Simulation summary

binary-encounter-Bethe (BEB) theory on G0W0 levels//ωB97X-D3(BJ) gives gaseous TeOCl (name: chlorooxotellurium) (remark: this method missed its lab check) a peak value of the total electron ionisation cross-section Q_ion of 9.64 Å². PBEsol on r2SCAN geometries gives Ga_Ti in hexagonal Ti2AlN (P6_3/mmc, no. 194) (remark: not checked against measurements) a solution energy of Ga relative to bulk Ga and bulk Ti of 3.15 eV. r2SCAN ΔSCF on r2SCAN+rVV10 geometries gives a surface Ti atom (bonded to 8 Si, and to N of the adsorbate; 0.1 Å above the adsorbate-free surface's top heavy atom) beside intact adsorbed MeNH2 on bare C54-TiSi2(001) (coverage 0.64 per nm²) (remark: its lab check passed, but had no case like this; the thin slab distorts; the surface is metastable, as it has a lower form) a Ti 2p3/2 binding energy shift relative to the substrate peak of 0.67 eV, an initial-state contribution to the Ti 2p3/2 core-level shift relative to the substrate peak of 1.00 eV and a Ti 2p3/2 final-state shift vs. the substrate line of -0.33 eV. HSE06 on r2SCAN geometries predicts that an O atom (bonded to 2 Ga and 2 Zn; 2.74 Å from the defect) at an O vacancy holding two H (charge +2; as one H on metal and a hydroxyl; the missing O was bonded to 2 Ga and 1 Zn; nearest metals Ga at 1.9 Å, Ga at 1.9 Å, Ga at 2.9 Å, Zn at 3.0 Å and Zn at 3.3 Å) in a-GaZnO (Ga:Zn = 1:2) (remark: such values missed their lab check; a learned potential made the glass) has a ¹⁷O quadrupole coupling constant (C_Q) of 2.23 MHz. r2SCAN+rVV10 predicts that the reaction NH3(g) → NH2* + H* (dissociative adsorption) at the two atoms of one dimer (bare Ge and bare Ge) on otherwise chlorine-covered germanium (001)-(2×1) surface (2.56 nm² surface cell) has a TS distance between the N and Ge atoms that become bonded of 1.92 Å, a TS distance between the H and Ge atoms that become bonded of 1.73 Å, a R(N-H) in the transition-state geometry, bond broken of 1.60 Å and a lower bound on the imaginary frequency of the transition state of 1153 cm-1. rev-vdW-DF2 gives the band of the Si-H stretch of SiH bonded to four Mo (one mode per cell) at the reacting site after the step SiH2* → SiH* + H* (earlier: SiH4 dissociates at its bond to H, then the fragment gives H to the face) on bare Mo(110) (1.1 nm² cell) (remark: not checked against measurements; the product may have lower forms) an IIR per cell (E ⊥ surface) of 35 km/mol. rev-vdW-DF2 gives scission of surface-bound Ir(CH2CHCH2)(CO)3 into surface-bound Ir(CO)3 and CH2CHCH2 on Ir(211) predosed with H to 5.5 atoms/nm² (surface cell area 1.82 nm²) (remark: this method missed its lab check on clean surfaces' barriers; the barrier may be far too high, as the path may not begin at the reactant's lowest pose) a saddle-point energy with respect to the gaseous reactant of -2.73 eV and a ΔEa,app (covered − clean), with gas-phase reference states of 1.04 eV. PBEsol on r2SCAN geometries predicts that Mo-site Au in amorphous Mo2C (average over sites) (remark: not checked against measurements; a learned potential made the glass; some hops differ from the host atom's; sites were chosen for an easy hop of the host's atom) has an Eb(solute–V_Mo), neighbouring pair, positive for attraction of 0.39 eV. DFT-r2SCAN predicts that an In atom (bonded to 5 O at 2.08 to 2.57 Å) in amorphous indium gallium zinc oxide with an atomic ratio of In:Ga:Zn = 2:1:2 (pristine structure from quench run 6) (remark: such values missed their lab check, which had only other elements; a learned potential made the glass; the sign means little, as η is near 1) has a ¹¹⁵In quadrupolar coupling constant C_Q of 249 MHz and a quadrupole asymmetry parameter η of 0.99. r2SCAN+rVV10 predicts that N-covered InP(110) at a coverage of 1.4 N atoms/nm², starting from the clean surface (1.47 nm² surface cell) (remark: a rebuilt layer, which a real surface needn't reach; this coverage is unstable against its neighbours, or a lower structure was missed; this method missed its lab check on level shifts) has a highest occupied state of the slab's upper half relative to the vacuum level of -5.73 eV and a conduction band minimum of the slab's upper half relative to vacuum of -4.23 eV. r2SCAN ΔSCF on r2SCAN+rVV10 geometries predicts that a surface Hf atom (bonded to 6 O, and to N of the adsorbate; 1.9 Å below the adsorbate-free surface's top heavy atom) beside reacted Hf(NEtMe)4 (turned into C12H33HfN4 (with H from the slab, on Hf and O)) on hydroxylated m-HfO2(-111) surface with terminal OH, bridging OH and H2O coverages of 2.3, 2.3 and 2.3 nm⁻² (surface concentration Γ = 0.76 nm⁻²) (remark: its lab check passed, but had no case like this; its calibration, in a metal, may not carry over; other products may be lower; less sure for a transition metal in a compound) has an EB(Hf 4f7/2) (adsorbate-free surface E_vac = 0, calibrated to one experimental line) of 20.92 eV. optB88-vdW//rev-vdW-DF2 predicts that RhF6 adsorbed on Si-terminated MnP-type RhSi(011) (axes b < a < c) precovered with 3.8 N(CH3)2 per nm² (surface cell area 1.58 nm²) (remark: the same calculation in rev-vdW-DF2 missed its lab check on clean surfaces; the layer rearranges into a higher form than its reference, and a lower one may exist) has a surface binding energy of the adsorbate, Eb (negative if bound) of -7.23 eV.